First-principles data

| Formula | Symmetry | Case | Method | Remark | Result |
|---|---|---|---|---|---|
| elementary step *TiF → *Ti + *F on the Al-terminated (110) surface of Al₃Ti | - | - | RPBE//rev-vdW-DF2 | - | activation barrier from the adsorbed reactant 1.22 eV |
| In-Ga-Zn oxide (amorphous, 10:1:1 metal atomic ratio) | - | O atom (bonded to 2 In and 1 Zn; 3.00 Å from the defect) at interstitial H (charge -1; as a hydroxyl; nearest metals Zn at 2.3 Å, Ga at 2.4 Å, In at 2.6 Å, In at 2.6 Å and In at 2.9 Å) | HSE06 on r2SCAN geometries | such values missed their lab check; a learned potential made the glass; it may ionize in a larger cell; metals trap two of the electrons, and in HSE06 such forms are almost never as stable as charge +1; includes a lasting rearrangement of the glass | quadrupole coupling C_Q of ¹⁷O 5.20 MHz |
| random hcp Ru0.917Al0.083 alloy | - | - | r2SCAN | this method probably overstates the magnetism | mean Bader charge of Ru -0.19 e; mean Bader charge of Al 2.04 e |
| In-Ga-Zn oxide (amorphous, 1:1:4 metal atomic ratio) | - | Ga atom (bonded to 5 O; 3.99 Å from the defect) at an O vacancy holding two H (charge 0; as two H on metals; the missing O was bonded to 1 Ga and 2 Zn; nearest metals Zn at 1.8 Å, Zn at 1.9 Å, Ga at 2.4 Å, Zn at 3.3 Å and Ga at 3.3 Å) | LAK on r2SCAN geometries | such values missed their lab check; a learned potential made the glass | quadrupole coupling C_Q of ⁷¹Ga -11.8 MHz |
| fluorinated (1̄11) facet of m-HfO₂ carrying 18.3 F per square nanometre | - | reaction Hf* + 4 F* + CO(g) → Hf vacancy + HfF4(CO)(g) at a top Hf atom (originally bonded to already come out onto the surface, 6.3 Å from its site, and has 6 F), 1.31 nm² supercell with the surface rebuilt | RPBE//r2SCAN+rVV10 | not checked against measurements; the surface has many rebuilt forms, and lower ones may exist; the surface is metastable, as it has a lower form | overall reaction energy per atom removed 0.93 eV |
| SiO2 on the polar faces of 4H-SiC | - | Si atom (bonded to 4 C at 1.84 to 1.92 Å; bonded to the added C; 3.2 Å into the 4H-SiC from the interface at the Si face (0001) of 4H-SiC) at interstitial C (charge +1; spin moment 1 μB; 4.3 Å into the 4H-SiC from the interface at the Si face (0001) of 4H-SiC) in a stack | HSE06 | one small model of the interface | intrinsic-atomic-orbital (IAO) charge of Si (ground state) 1.11 e |
| dried a-SiO₂ with strained, exposed Si sites and 1.4 free OH/nm² | - | reaction O-H* + Ru(tmm)(CO)3 → O-Ru(CO)3(tmm·H)* (Ru(tmm)(CO)3 = tricarbonyl(trimethylenemethane)ruthenium) at a full inhibitor layer of aniline (bound by aniline → C6H6N* + H*; 1.4 per nm²), 1.45 nm² surface unit cell, gas-phase pressure of 10 Pa | transition-state theory on rev-vdW-DF2//r2SCAN+rVV10 | not checked against measurements; a higher saddle may lie on the way; an unconfirmed saddle; one patch of a glass that a learned potential made; the product can fall back, so it assumes a further step that takes 1 s; the slab has a lower form; with estimated vibrations | log10 of the net rate per site in s⁻¹, ignoring competing reactions (150 °C) -9.7; log10 of the net rate per site in s⁻¹, ignoring competing reactions (250 °C) -10.4; log10 of the net rate per site in s⁻¹, ignoring competing reactions (350 °C) -11.0 |
| MoSi₂ | #139 | structure type C11b, tensile axis [100], superposed hydrostatic tension held at 2 GPa, other stresses relaxed, hydrostatic state taken as zero stress and strain | RPBE | past the first instability in r2SCAN | true tensile stress (at 15% tensile strain) 33.2 GPa; true tensile stress (at 16.2% tensile strain) 33.0 GPa; true tensile stress (at 17.5% tensile strain) 31.3 GPa |
| Sn-doped t-ZrO₂ (P42/nmc) with 6.25% cation substitution and 3.12% of O sites vacant, the vacancies left uncompensated | - | 0 GPa, Zr₃₀Sn₂O₆₂ quasirandom supercell, single configuration | r2SCAN+rVV10 | - | mean Born effective charge of Sn 3.22 e; mean Born effective charge of Zr 5.46 e; mean Born effective charge of O -2.74 e |
| pair of neutral F and Ca atoms in vacuum | - | lowest-energy state found, with respect to the isolated atoms | scalar-relativistic CCSD(T) | not checked against measurements | interaction energy (0.125 Å apart) 9161.6 eV; interaction energy (0.15 Å apart) 6730.5 eV; interaction energy (0.2 Å apart) 3926.3 eV; interaction energy (0.25 Å apart) 2456.9 eV; interaction energy (0.3 Å apart) 1634.8 eV; interaction energy (0.35 Å apart) 1149.4 eV |
| dissociation of adsorbed AlH₂(N(CH₃)₃) into adsorbed AlH₂ and adsorbed N(CH₃)₃ on Ir(111) | - | - | harmonic transition-state theory on rev-vdW-DF2 | this method missed its lab check on barriers | log10 of the forward rate constant in s⁻¹ (200 °C) -1.6; log10 of the forward rate constant in s⁻¹ (300 °C) 1.1; log10 of the forward rate constant in s⁻¹ (400 °C) 2.9 |
| the aqueous cleavage of the Si-Si bond of SiF-Si under the dimer of a nine-atom cage cut from Si(100) and capped with H (a cluster model of silicon) by F⁻ | - | 3 further explicit waters, etchant at 1 mol/L, associative path | LC-ωPBE-D3(BJ)/SMD//B3LYP-D4 | this method missed its lab check; rough, as its top isn't a saddle | Gibbs energy barrier at 25 °C (largest rise from the reactants or any minimum reached first) 95.9 kJ/mol; log10 of the Eyring rate per bond in s⁻¹ (25 °C, 1 mol/L of etchant) -4.0 |
| gaseous Hf(NH2)(NMe2) | - | name: amido(dimethylamido)hafnium | CCSD(T)//ωB97X-D3(BJ) | not checked against measurements | vertical ionization energy 6.38 eV; adiabatic ionization energy 6.21 eV |
| K interstitial in a-CaMgSi₂O₆ | - | charge state q = 0, arithmetic mean over cells | PBEsol on r2SCAN geometries | not checked against measurements; a learned potential made the glass; charge or spin leaves the guest in some cells | barrier to migrate 10 Å from its lowest site 2.15 eV |
| 4H-SiC | P63mc | K on Si's site, on the 2a site with 4 C neighbours at a mean 1.88 Å | DD-RSH-CAM | - | zero phonon line (hole capture at charge -1) 1.80 eV; relaxation energy (hole capture at charge -1) 0.22 eV; mean phonon energy (hole capture at charge -1) 84 meV; lower bound on the Huang Rhys factor (hole capture at charge -1) 2.6; classical barrier to nonradiative capture (hole capture at charge -1) 2.87 eV; emission peak if radiative (hole capture at charge -1) 1.58 eV |
| pair of neutral Cs and Tl atoms in vacuum | - | lowest-energy state found, μ > 0 for Tl(δ+) polarity | scalar-relativistic r2SCAN | - | dipole moment (1.5 Å apart) -5.89 D; dipole moment (1.6 Å apart) -6.19 D; dipole moment (1.8 Å apart) -6.56 D; dipole moment (2 Å apart) -6.75 D; dipole moment (2.2 Å apart) -6.91 D; dipole moment (2.4 Å apart) -7.14 D |
| gas-phase reaction WCl3(OiPr)3 → WCl2(OiPr)3 + Cl | - | - | ωB97M-V//PBE0-D3(BJ) | the functionals disagree widely | bond dissociation enthalpy at 298 K 279.5 kJ/mol; Gibbs energy of reaction at 298 K and 1 bar 234 kJ/mol; Gibbs energy of reaction at 500 K and 1 bar 204 kJ/mol; Gibbs energy of reaction at 700 K and 1 bar 173 kJ/mol |
| Mo(NH)F₂* + H* → Mo(NH)F* + HF* on the Mo/N-terminated β-Mo₂N(001) surface | - | - | RPBE//rev-vdW-DF2 | this method puts whole depositions too far uphill | reaction energy (each species adsorbed separately) 1.35 eV |
| gas-phase dissociative ionization e⁻ + EtPO3H2 → CH3CH2PO2OH⁺ (rearranged) + H + 2 e⁻ | - | parent molecule: ethylphosphonic acid | ωB97M-V//ωB97X-D3(BJ) | not checked against measurements | thermochemical threshold energy at 0 K 12.19 eV |
| amorphous WO₃, OH coverage 4.1 nm⁻² (native WOx model) | - | reaction C3H9OSi* + H2 → C3H10OSi + H* at a full inhibitor layer of (dimethylamino)trimethylsilane (bound by SiMe3(NMe2) + H* → SiC3H9* + C2H7N; 2.7 per nm²), 1.46 nm² supercell | r2SCAN+rVV10 | one patch of a glass that a learned potential made | Bader charge of the reacting O atom at the transition state -1.40 e; Bader charge of the reacting W atom at the transition state 3.09 e |
| AuAl | P21/m | Al on Au's site paired with one Au vacancy, cell with β = 92° | r2SCAN + transition-state theory with r2SCAN vibrations | this method missed its lab check on diffusion in compounds; a lower path may exist; the path runs obliquely to this direction | log10 of the defect's own diffusion coefficient in cm²/s at 300 °C (across (001)) -13.5 |
| clean α-Al₂O₃(0001) surface | - | ordered monolayer of the amine C18H39N (R-NH2 → RNH2*, R = octadecyl), surface density 5.11 molecules per nm², 1 in each cell | rev-vdW-DF2 | this kind of calculation missed its lab check; such changes were mostly too negative | change in work function on coating (the step in the vacuum level, with no band bending) -3.62 eV |
| sphalerite-structure AlN:Er (16.7 at.% of cations) | - | 0 GPa, Al₄₀Er₈N₄₈ quasirandom supercell, single configuration | HSE06 on r2SCAN+rVV10 geometries | not checked against measurements | energy relative to the wurtzite phase 83.4 meV per formula unit |
| β-Ga2O3 (C2/m) with Zr on 4.17% of the Ga sites (1.6×10²¹ cm⁻³) | - | periodic array of neutral dopants, site beside 6 O, at the undoped r2SCAN lattice, site symmetry m | r2SCAN | the same calculation in HSE06 missed its lab check | change from spin-orbit coupling in the optical effective mass (undoped host with as many electrons in rigid bands) 0.0 % |
| wurtzite ZnO(0001) surface, pre-fluorinated with 5.6 bridging F per nm², onto which 3.7 HF per nm² have been adsorbed | - | 1.08 nm² surface cell | r2SCAN+rVV10 | a rebuilt layer, which a real surface needn't reach; from a provisional projection; the polar slab has an unscreened field | mean H-O ICOHP (added H bonded to 1 O) -9.30 eV; mean H-O bond order ICOBI (added H bonded to 1 O) 0.80 |
| inward hopping of O at the Ru (0001) facet | - | 1.7 O/nm², most stable site at depth ≤ 2.15 Å → most stable site at 2.15–4.3 Å depth | r2SCAN+rVV10 + harmonic transition-state theory on rescaled rev-vdW-DF2 geometries and vibrations | - | log10 of the rate constant in s⁻¹ (200 °C) -16.3; log10 of the rate constant in s⁻¹ (300 °C) -11.1; log10 of the rate constant in s⁻¹ (400 °C) -7.5 |
| Cd-doped wurtzite ZnO with Cd on 50% of cation sites | - | 0 GPa, Zn₂₄Cd₂₄O₄₈ quasirandom supercell, single configuration | r2SCAN+rVV10 | - | volume per cation site 27.35 Å³; c/a ratio 1.581; mean internal parameter u 0.3861 |
| CH₂CHCHCH* dissociation to CH₂CHCHC* + H* at the (111) surface of rhodium | - | - | rev-vdW-DF2 | - | C-H distance in the transition state (breaking bond) 1.56 Å; magnitude of the transition state's imaginary frequency (rigid slab) 772 cm-1; net Bader charge on the adsorbate in the transition state -0.30 e; zero-point correction to the forward barrier -0.12 eV |
| bare Pt(111) | - | reaction aniline → C6H6N* + H* (by C-H scission), 1.07 nm² cell | r2SCAN+rVV10 | not checked against measurements; its electronic state is in doubt | reaction energy (from the separated reactants to the adsorbed products, with the surface annealed) -1.84 eV |
| IrO2 | P42/mnm | (111) top surface, current in that plane and perpendicular to [10-1], single crystal with fully diffuse surfaces | r2SCAN + a Boltzmann size-effect model | not checked against measurements; its bulk resistivity comes from a calculation that missed its lab check | square-wire resistivity at 295 K (5 nm wide) 31.4 μΩ cm; square-wire resistivity at 295 K (10 nm wide) 19.6 μΩ cm; square-wire resistivity at 295 K (20 nm wide) 13.6 μΩ cm |
| BCl3 adsorbed on Si(100)-(2×1), with one NH2 and one H on each dimer, and every NH2 on the same side of the row | - | coverage 0.85 per nm², intact | r2SCAN+rVV10 | - | net Bader charge on the adsorbate -0.08 e; vacuum level shift on adsorption 0.55 eV |
| amorphous Ga2O3 | - | O atom (neighbours Ga at 1.86 Å (which has 5 O), Ga at 1.87 Å (4 O), Ga at 1.90 Å (4 O); 2.38 Å from the defect) at an O vacancy holding one H (charge +1; as H on metal; the missing O was bonded to 4 Ga; nearest metals Ga at 1.8 Å, Ga at 2.1 Å, Ga at 2.2 Å, Ga at 2.3 Å and Ga at 3.4 Å) | LAK ΔSCF on r2SCAN geometries | not checked against measurements; a learned potential made the glass; without the cell's charged background, about 0.2 eV higher per unit of positive charge | core-level O 1s binding-energy shift (relative to its element's mean in the defect-free film) 0.67 eV |